DFT results

crystal; system; method; remark; result
gas-phase reaction WCl5 + N2H4 → W(NH2NH)Cl4 + HCl; -; PBE0-D3(BJ)//ωB97X-D3(BJ); "the same calculation in ωB97M-V missed its lab check on activation energies; a lower saddle may exist; a far lower saddle may exist; strong spin-orbit coupling is left out"; transition-state enthalpy at 298 K (relative to the separated reactants, doublet path, step 2 of 2) -59.9 kJ/mol
the gas-phase protolysis NbI5 + N2H4 → Nb(NH2NH)I4 + HI; -; PBE0-D3(BJ)//ωB97X-D3(BJ); the same calculation in ωB97M-V missed its lab check on activation energies; enthalpy of the singlet transition state for step 1 of 2 relative to the separated reactants at 298 K -59.0 kJ mol⁻¹
gas-phase reaction HN(CH3)2 + Si(OH)(OSiH3)3 → H2O + Si(OSiH3)3(N(CH3)2); "second reactant: a molecular model of a lone silanol; surface modeled: silica"; PBE0-D3(BJ)//ωB97X-D3(BJ); not checked against measurements; enthalpy of the singlet transition state for step 1 of 2 relative to the separated reactants at 298 K 85.5 kJ mol⁻¹
gas-phase protolysis Ru(C2H5)Cp(CO)2 + HCOOH → Ru(HCOO)Cp(CO)2 + C2H6; -; ωB97M-V//ωB97X-D3(BJ); "this method missed its lab check on activation energies; one step's saddle wasn't found in DFT"; enthalpy of the singlet transition state for step 1 of 2 relative to the separated reactants at 298 K 99.4 kJ mol⁻¹
gas-phase silylation Ru(MeCp)2 + SiH4 → Ru(MeCp)(SiH3) + MeCpH; MeCpH: 1-methylcyclopentadiene; PBE0-D3(BJ)//ωB97X-D3(BJ); not checked against measurements; enthalpy of the singlet transition state for step 1 of 2 relative to the separated reactants at 298 K 139.9 kJ mol⁻¹
vapor-phase conversion of Rh(CH2CHCH2)3 and BH3 into RhH(CH2CHCH2)2 and BH2CH2CHCH2 by exchange of ligands; -; ωB97M-V//ωB97X-D3(BJ); "not checked against measurements; a lower saddle may exist"; enthalpy of the singlet transition state for step 2 of 2 relative to the separated reactants at 298 K -30.0 kJ mol⁻¹
the gas-phase oxygen transfer Co(CO)3 + N2O → CoO(CO)3 + N2; -; PBE0-D3(BJ)//ωB97X-D3(BJ); "the same calculation in ωB97M-V missed its lab check on activation energies; spin-contaminated"; transition-state enthalpy at 298 K (relative to the separated reactants, doublet path, step 1 of 2) 90.2 kJ/mol
vapor-phase conversion of Al(C2H5)3 and AlH3 into AlH(C2H5)2 and AlH2(C2H5) by exchange of ligands; -; r2SCAN-D4//ωB97X-D3(BJ); not checked against measurements; enthalpy of the singlet transition state for step 2 of 2 relative to the separated reactants at 298 K -74.0 kJ mol⁻¹
gas-phase oxidative addition of SiH4 to Ni(PF3)3 to form NiH(SiH3)(PF3)3; -; PW6B95-D3(BJ)//ωB97X-D3(BJ); "the same calculation in ωB97M-V missed its lab check on activation energies; part of the path wasn't followed, so the barrier may be higher"; transition-state enthalpy at 298 K (relative to the separated reactants, triplet path) 169.2 kJ/mol
the gas-phase protolysis MoO2I2 + N2H4 → MoO2(NH2NH)I + HI; -; ωB97M-V//ωB97X-D3(BJ); this method missed its lab check on activation energies; enthalpy of the singlet transition state for step 1 of 2 relative to the separated reactants at 298 K -7.0 kJ mol⁻¹
the gas-phase ligand exchange GaF3 + AlH3 → GaHF2 + AlH2F; -; PW6B95-D3(BJ)//ωB97X-D3(BJ); not checked against measurements; enthalpy of the singlet transition state for step 2 of 2 relative to the separated reactants at 298 K -180.6 kJ mol⁻¹
vapor-phase conversion of WF6 and BCl3 into WClF5 and BCl2F by exchange of ligands; -; ωB97M-V//ωB97X-D3(BJ); not checked against measurements; enthalpy of the singlet transition state for step 1 of 2 relative to the separated reactants at 298 K 76.1 kJ mol⁻¹
reaction PtCl2(CO)2(g) + SiH2Cl2(g) → Pt(SiHCl2)Cl(CO)2(g) + HCl(g); -; PW6B95-D3(BJ)//ωB97X-D3(BJ); "not checked against measurements; a lower saddle may exist"; enthalpy of the singlet transition state for step 1 of 2 relative to the separated reactants at 298 K 117.9 kJ mol⁻¹
gas-phase ligand exchange Mo(CH2CHCH2)Cp(CO)2 + AlCl3 → MoCpCl(CO)2 + Al(CH2CHCH2)Cl2; -; PW6B95-D3(BJ)//ωB97X-D3(BJ); not checked against measurements; enthalpy of the singlet transition state for step 1 of 2 relative to the separated reactants at 298 K 25.3 kJ mol⁻¹
the gas-phase ligand exchange RuCl2(CO)3 + BH3 → RuHCl(CO)3 + BH2Cl; -; ωB97M-V//ωB97X-D3(BJ); not checked against measurements; enthalpy of the singlet transition state for step 2 of 2 relative to the separated reactants at 298 K -110.6 kJ mol⁻¹
vapor-phase conversion of WO2Cl2 and AlH3 into WH(O)2Cl and AlH2Cl by exchange of ligands; -; PW6B95-D3(BJ)//ωB97X-D3(BJ); not checked against measurements; enthalpy of the singlet transition state for step 2 of 2 relative to the separated reactants at 298 K -87.0 kJ mol⁻¹